DFT results

Calculations on Ge5SSe2Te2 (#1) with GGA-PBEsol yield a formation energy of -0.2 eV per atom.
Calculations on ordered Sn0.5Si0.5O2 (#164) with GGA-PBE yield a formation energy of -1.8 eV per atom.
With SevenNet-0 (machine-learned potential), we obtain for LiInO (#12) a formation energy of -1.1 eV per atom.
With r²SCAN, we obtain for MgZnO2 (P3m1) a formation energy of -2.2 eV per atom.
Calculations on Pb2CGe (#160) with r²SCAN (remark: doubtful: it includes the strain energy of another functional's geometry) yield a formation energy of 1.0 eV per atom.
With r²SCAN, we obtain for Sn2YKO6 (#123) (remark: doubtful: it includes the strain energy of another functional's geometry) a formation energy of -2.3 eV per atom.
Calculations on Sr2SnNbO6 (P4/mmm) with SCAN (remark: doubtful: it includes the strain energy of another functional's geometry) yield a formation energy of -2.8 eV per atom.
Calculations on CoMnTa6C8 (#12) with GGA-PBEsol yield a formation energy of -0.3 eV per atom.
Calculations on GeWO5 (Amm2) with GGA-PBEsol yield a formation energy of -1.8 eV per atom.
Calculations on AsSe (#164) with PET-OMat-S+D3(BJ) (machine-learned potential) yield a formation energy of -0.1 eV per atom. As measured, As4Se4 (monoclinic, P21/c) has a formation enthalpy of -154 kJ/mol (298.15 K).
Calculations on SnCa2O4 (#55) with GGA-PBE yield a formation energy of -2.5 eV per atom.
With r2SCAN+D3(BJ)-ATM, we obtain for Mo3TaS8 (P-6m2) (remark: doubtful: it includes the strain energy of another functional's geometry) a formation energy of -1.1 eV per atom.
With optB88-vdW, we obtain for Sn2In2Ag (#139) a formation energy of 0.0 eV per atom.
With GGA-PBE, we obtain for LuScAuGa (F-43m) a formation energy of -0.7 eV per atom.
With SCAN, we obtain for Sn2InAg (#187) a formation energy of 0.1 eV per atom.
With GGA-PBEsol, we obtain for Hf3WFe8 (P3m1) (remark: doubtful: it includes the strain energy of another functional's geometry) a formation energy of -0.2 eV per atom.
With GGA-PBEsol, we obtain for TaGaSe4 (#10) (remark: doubtful: it includes the strain energy of another functional's geometry) a formation energy of -0.6 eV per atom.
Calculations on H3AlO3 (#19) with GGA-PBE yield a formation energy of -1.7 eV per atom. As measured, Al2O3(H2O)3 (gibbsite/bayerite, P21/c) has a formation enthalpy of -2586.7 kJ/mol, or -1.9149 eV/atom (298.15 K).
With GGA-PBEsol, we obtain for MnK6Se4 (#186) (ferromagnetic configuration) a formation energy of -1.0 eV per atom.
Calculations on CdLi6Cl8 (#225) with RPBE yield a formation energy of -1.7 eV per atom.
Calculations on Ta2O5 (Pbam) with SevenNet-0+D3(BJ) (machine-learned potential) (remark: doubtful: it relaxed to a cell whose proportions differ from the given one's by over 8%) yield a formation energy of -2.8 eV per atom. As measured, Ta2O5 (phase not stated) has a formation enthalpy of -2090.9 kJ/mol (298 K).
Calculations on Ag3Mg5 (Amm2) with PET-OMat-S (machine-learned potential) yield a formation energy of -0.1 eV per atom.
With SevenNet-0 (machine-learned potential), we obtain for HfNb2TiSi8 (Cm) a formation energy of -0.6 eV per atom.
Calculations on ScTaGa2As2 (F222) with PET-OMAD-S (machine-learned potential) yield a formation energy of -0.5 eV per atom.